Computed values

[DFT-PBEsol] LiNiO6I (P312) (remark: doubtful): hole mass (harmonic mean over directions) = 2.889 m_e
[DFT-r2SCAN] Al6SbAs5 (R3): energy of formation = -0.55 eV per atom